First-principles data

(110) SnSrNa2Se4 surface (space group I-42m); r2SCAN+rVV10; E_surf 0.37 J/m2
(1-11) RuAg2CO2F6 surface (space group P-1); DFT (r2SCAN); E_surf 0.13 J/m2
(110) cadmium telluride surface (space group P42/mnm); r2SCAN+rVV10 (remark: perhaps lowered by a distortion); E_surf 0.29 J/m2
(10-1) BeB4O8H2 surface (space group P21); DFT (r2SCAN); E_surf 0.73 J/m2
(010) cadmium tin arsenide surface (space group Pna21); r2SCAN+rVV10; E_surf 0.61 J/m2
(201) ZnCo surface (space group P4/mmm); DFT (r2SCAN); E_surf 1.67 J/m2
(010) Ga5Fe12V6Ge surface (space group Cmmm); DFT (r2SCAN); E_surf 2.17 J/m2
(110) Ga2MnCl8 surface (space group Pc); r2SCAN+U+rVV10 (remark: perhaps lowered by a distortion); E_surf 0.25 J/m2
Ti2MnIn (space group Fm-3m), (100) surface; DFT (r2SCAN); E_surf 1.49 J/m2
(010) CuRhTa surface (space group Cmcm); DFT (r2SCAN); E_surf 2.37 J/m2
(20-21) manganese monogermanide surface (space group P63/mmc); DFT (r2SCAN); E_surf 1.35 J/m2
(103) ZnHgAg2Cl4 surface (space group I-42m); DFT (r2SCAN) (remark: perhaps lowered by a distortion); E_surf 0.05 J/m2